## Pb$_3$ZnO$_4$ (No. 25), at the lattice parameters of ZnSn$_3$O$_4$
HSE06 results
calculated band gap: 1.86 eV

## CoBi2O6 (P-31m), +2.4% uniaxial strain along [0001], other dimensions held
HSE06 results
remark: doubtful
calculated band gap: 1.13 eV

## ZrHf$_2$SSe$_5$ (No. 8), (001) plane strained biaxially by -2%
mTASK results
calculated band gap: 1.07 eV

## LaTaO4 (I41/amd)
HSE06 results
calculated band gap: 6.05 eV

## Sr$_2$As$_2$O$_2$TeSe$_2$ (No. 12)
DD-r2SCANH+SOC results
calculated band gap: 1.14 eV

## BeS (P42/mnm), -0.5% uniaxial strain along [001]
LDA (VWN) results
calculated band gap: 3.11 eV
experiment: unstrained BeS (F-43m): band gap 5.5 eV

## AcLi$_2$BSeS$_3$ (No. 8)
HSE06 results
calculated band gap: 2.64 eV

## SrMgTi2O6 (Fm-3m)
HSE06 results
calculated band gap: 3.44 eV

## PdGa (Pnma), on the lattice of PdSn
HSE06 results
calculated band gap: 0.00 eV

## Zn$_4$MgSe$_2$Te$_3$ (No. 160), uniaxial [1$\bar{1}$00] strain of -2%
AM05 results
calculated band gap: 0.54 eV

## AlGaB$_2$N$_4$ (No. 38), (001) plane strained biaxially by -0.75%
DD-r2SCANH results
calculated band gap: 5.04 eV

## RaSnCl5F (Cm)
HSE06 results
calculated band gap: 3.90 eV

## NbK$_2$O$_3$F (No. 107)
HSE06 results
calculated band gap: 3.06 eV

## MnOsAl (P4/nmm), +2% uniaxial strain along [100], other dimensions held
MS2 results
calculated band gap: 0.00 eV

## HgPbSTe (No. 8)
r2SCAN results
calculated band gap: 0.47 eV

## InCuTiZr (No. 99)
HSE06 results
calculated band gap: 0.00 eV